cubic RuSi in Pm-3m, vacancy-assisted Ni migration, substituting for Si, as a complex with a vacant Si site
functional: DFT (r2SCAN)
net atomic charge of Ni from Bader analysis, lowest-energy state: 0.19 e
magnetic moment of Ni in the lowest-energy state: 0.87 μ_B
defect-induced volume change upon relaxation, lowest-energy state: -7.0 Å³
shortest Ni–Ru interatomic distance in the most stable configuration: 2.54 Å
shortest Ni–Si interatomic distance in the most stable configuration: 2.85 Å